crystal  symmetry  theory  remark  magnetic moment [μB per atom]
As4Mn  P2_1/c  r²SCAN+rVV10  -  0.00
Li3SrPb2  P6/mmm  DFT-PBEsol  -  0.00
CdMg2Sb2  P3m1  DFT (r2SCAN)  -  0.00
LiRh2Sb  P6_3/mmc  DFT (r2SCAN)  the magnetic order is undecided  0.17
Hg3Rb2Se4  P-1  r²SCAN+rVV10  -  0.00
Ca5MgO18Ti6  Pmc2_1  DFT (r2SCAN)  -  0.00
MoO4Sc  C2/m  r²SCAN+rVV10  -  0.00
MnMoP  Pnma  DFT (r2SCAN)  -  0.00
α-H2Mg  P4_2/mnm  hybrid DFT (HSE06)  -  0.00
LiO4Ti2  Imm2  DFT (r2SCAN)  -  0.00
AcP2Th  R-3m  DFT (r2SCAN)  -  0.00
GeI6K2Pb  Pc  DFT (r2SCAN)  -  0.00
N3NbTa2  P-62m  DFT (r2SCAN)  -  0.00
NaCdF3  R3c  r²SCAN+rVV10  -  0.00
InRhY2  P4/mmm  DFT (r2SCAN)  -  0.00
KInCl4  Cmcm  DFT (r2SCAN)  -  0.00
NbNdO6Ti  P2_1/c  DFT (r2SCAN)  4f moments left out  0.00
SiTc2Ti  Fm-3m  DFT (r2SCAN)  -  0.00
NaSH·H2O  Cc  DFT (r2SCAN)  -  0.00
AgBiO2  R-3m  hybrid DFT (HSE06)  -  0.00
Br2Cl2I2  P-1  HSE06+D3  -  0.00
Sc2HfMo  Fm-3m  DFT-PBEsol  -  0.00
CoRh2Sn3  Amm2  DFT (r2SCAN)  -  0.00
GaLuSe2  R3m  DFT (r2SCAN)  -  0.00
MnP-type RhSb  -  DFT (r2SCAN)  -  0.00
LaSb5O12  R-3m  DFT (r2SCAN)  -  0.00
Li4MoO5  P-1  hybrid DFT (HSE06)  -  0.00
perovskite KNiF3  Pm-3m  r²SCAN+U  -  0.00
AgBa4PPb  P4/mmm  DFT (r2SCAN)  -  0.05
AuLuO2  R-3m  r²SCAN+rVV10  -  0.00
C3Gd2Mo2  C2/m  DFT (r2SCAN)  -  0.00
CsFNb2O5  Cc  DFT (r2SCAN)  -  0.00